[r2SCAN] SnSiO4 (Pmma): lattice parameter a = 5.534 Å, unit-cell parameter b = 5.711 Å, lattice parameter c = 8.389 Å, D_calc = 2.640 g/cc, average nearest-neighbor distance ⟨dNN⟩ = 1.705 Å
[PBEsol] cubic Be1 P1 Pr3 Se4 (#215), pressure: 3 GPa: lattice parameter a = 6.102 Å, D_calc = 5.689 g/cc, average nearest-neighbor distance ⟨dNN⟩ = 2.476 Å, minimum distance from Be to its nearest neighbors = 2.135 Å, longest Be bond length in the first coordination shell = 2.135 Å, volume change = -4.470 %
[PBE] monoclinic Al1 B1 N2 (#8), (001) biaxial strain, ε = -1%: lattice parameter a = 11.29 Å, unit-cell parameter b = 2.649 Å, lattice parameter c = 4.910 Å, D_calc = 3.143 g/cc, average nearest-neighbor distance ⟨dNN⟩ = 1.588 Å, minimum distance from Al to its nearest neighbors = 1.866 Å
[PBE+D3(BJ)] hexagonal Al2 B1 Ga1 N4 (#187): lattice parameter a = 3.046 Å, lattice parameter c = 11.95 Å, D_calc = 3.295 g/cc, average nearest-neighbor distance ⟨dNN⟩ = 1.758 Å, minimum distance from Al to its nearest neighbors = 1.758 Å, longest Al bond length in the first coordination shell = 1.758 Å
[PBE] trigonal Cd1 Se1 Te1 Zn1 (#156): lattice parameter a = 4.362 Å, lattice parameter c = 7.149 Å, D_calc = 5.419 g/cc, average nearest-neighbor distance ⟨dNN⟩ = 2.582 Å, minimum distance from Se to its nearest neighbors = 2.486 Å, longest Se bond length in the first coordination shell = 2.681 Å
[PBE] tetragonal Pb3SnSe4 (lead tin selenide) (#123), uniaxially strained by +0.8% along [110]: lattice parameter a = 4.380 Å, lattice parameter c = 12.39 Å, D_calc = 7.383 g/cc, average nearest-neighbor distance ⟨dNN⟩ = 3.069 Å, minimum distance from Sn to its nearest neighbors = 3.048 Å, longest Sn bond length in the first coordination shell = 3.110 Å
[r2SCAN] rhombohedral Cd2TiSnO6 (cadmium titanium tin oxide) (#146): lattice parameter a = 5.387 Å, lattice parameter c = 14.96 Å, D_calc = 6.458 g/cc, average nearest-neighbor distance ⟨dNN⟩ = 2.029 Å, minimum distance from Sn to its nearest neighbors = 2.034 Å, longest Sn bond length in the first coordination shell = 2.124 Å
[rev-vdW-DF2] trigonal C3 Ge1 Sn4 (#156), uniaxially strained by +1.5% along [0001]: lattice parameter a = 3.698 Å, lattice parameter c = 12.88 Å, D_calc = 6.351 g/cc, average nearest-neighbor distance ⟨dNN⟩ = 2.265 Å, minimum distance from Ge to its nearest neighbors = 2.572 Å, longest Ge bond length in the first coordination shell = 2.713 Å
[PBE] Cu6In3Al2GaO12 (P-31m), -1% biaxial strain in the (0001) plane: lattice parameter a = 5.368 Å, lattice parameter c = 11.70 Å, D_calc = 5.921 g/cc, average nearest-neighbor distance ⟨dNN⟩ = 1.918 Å, minimum distance from Al to its nearest neighbors = 1.994 Å, longest Al bond length in the first coordination shell = 1.994 Å
[PBE+U] orthorhombic Na2CoMnF7 (sodium cobalt manganese fluoride) (#74): lattice parameter a = 7.664 Å, unit-cell parameter b = 10.32 Å, lattice parameter c = 7.433 Å
[PBE] rhombohedral Mg2 O6 Si1 Ti1 (#146): lattice parameter a = 4.962 Å, lattice parameter c = 13.71 Å, D_calc = 3.760 g/cc, average nearest-neighbor distance ⟨dNN⟩ = 1.872 Å, minimum distance from Ti to its nearest neighbors = 1.900 Å, longest Ti bond length in the first coordination shell = 2.066 Å
[LDA] BaSrTi2O6 (P4/mmm), -0.75% biaxial strain in the (001) plane: lattice parameter a = 5.488 Å, lattice parameter c = 3.922 Å, D_calc = 5.858 g/cc, average nearest-neighbor distance ⟨dNN⟩ = 2.104 Å, minimum distance from Sr to its nearest neighbors = 2.736 Å, longest Sr bond length in the first coordination shell = 2.744 Å
[r2SCAN] rhombohedral HfZr2Nb2N5 (hafnium zirconium niobium nitride) (#160): lattice parameter a = 3.186 Å, lattice parameter c = 38.96 Å, D_calc = 8.972 g/cc, average nearest-neighbor distance ⟨dNN⟩ = 2.237 Å
[PBEsol] ScInO3 (R3c), at 12 GPa: lattice parameter a = 5.331 Å, lattice parameter c = 13.97 Å, D_calc = 6.018 g/cc, average nearest-neighbor distance ⟨dNN⟩ = 2.034 Å, minimum distance from Sc to its nearest neighbors = 2.021 Å, longest Sc bond length in the first coordination shell = 2.147 Å
[PBEsol] orthorhombic Pt-Pd compound Pt3Pd (#65), uniaxially strained by +1% along [100]: lattice parameter a = 5.593 Å, unit-cell parameter b = 7.761 Å, lattice parameter c = 2.751 Å, D_calc = 19.24 g/cc, average nearest-neighbor distance ⟨dNN⟩ = 2.751 Å, minimum distance from Pd to its nearest neighbors = 2.751 Å
[PBEsol] SrSnTi2O6 (P4/mmm), at 8 GPa: lattice parameter a = 3.851 Å, lattice parameter c = 7.708 Å, D_calc = 5.784 g/cc, average nearest-neighbor distance ⟨dNN⟩ = 2.083 Å, minimum distance from Sr to its nearest neighbors = 2.707 Å, longest Sr bond length in the first coordination shell = 2.723 Å
[LDA] rhombohedral As1 Ga4 N1 Sb2 (#160): lattice parameter a = 3.936 Å, lattice parameter c = 39.40 Å, D_calc = 5.763 g/cc, average nearest-neighbor distance ⟨dNN⟩ = 2.307 Å
[PBEsol] orthorhombic Ge2 Nb1 Si2 Ti3 (#47), uniaxially strained by +2.25% along [010]: lattice parameter a = 3.602 Å, unit-cell parameter b = 4.585 Å, lattice parameter c = 7.462 Å, D_calc = 5.901 g/cc, average nearest-neighbor distance ⟨dNN⟩ = 2.585 Å, minimum distance from Si to its nearest neighbors = 2.592 Å
[PBEsol] monoclinic CuInF4 (copper indium fluoride) (#12), (001) biaxial strain, ε = -0.8%: lattice parameter a = 6.852 Å, lattice parameter c = 3.363 Å, D_calc = 5.061 g/cc, average nearest-neighbor distance ⟨dNN⟩ = 2.049 Å, minimum distance from In to its nearest neighbors = 2.078 Å, longest In bond length in the first coordination shell = 2.152 Å
[PBEsol] MnFe2 (Fmmm), -3% biaxial strain in the (001) plane: lattice parameter a = 2.678 Å, unit-cell parameter b = 3.794 Å, lattice parameter c = 12.14 Å, D_calc = 8.975 g/cc, average nearest-neighbor distance ⟨dNN⟩ = 2.322 Å, minimum distance from Mn to its nearest neighbors = 2.322 Å
[PBE] tetragonal Bi1 Mg2 Rb2 Sb1 (#99), uniaxially strained by -1% along [001]: lattice parameter a = 4.974 Å, lattice parameter c = 8.649 Å, D_calc = 4.269 g/cc, average nearest-neighbor distance ⟨dNN⟩ = 3.244 Å, minimum distance from Sb to its nearest neighbors = 2.971 Å, longest Sb bond length in the first coordination shell = 2.971 Å
[PBE+U] monoclinic Co1 F2 Nb1 O2 (#15): lattice parameter a = 11.29 Å, unit-cell parameter b = 5.497 Å, lattice parameter c = 5.741 Å, conventional unit cell angle β = 118.1 °
[PBEsol] Sr3HfTiO7 (I4mm): lattice parameter a = 4.006 Å, lattice parameter c = 20.45 Å, D_calc = 6.085 g/cc, average nearest-neighbor distance ⟨dNN⟩ = 2.123 Å, minimum distance from Ti to its nearest neighbors = 1.917 Å, longest Ti bond length in the first coordination shell = 2.003 Å
[PBE] orthorhombic Nd2Co3Sb4 (neodymium cobalt antimonide) (#72): lattice parameter a = 10.61 Å, unit-cell parameter b = 12.13 Å, lattice parameter c = 6.033 Å